DFT results

At the GGA-PBEsol level, CrPdPt2 (P4/mmm) shows an energy of mixing from CrPt3 and CrPd3 in the Pm-3m structure of -13.45 meV/atom.